Calculated properties

- Mg2Au2Al in C2/m: WC density of states N(E) averaged over approximately EF ± 0.4 eV 0.287 states/eV per atom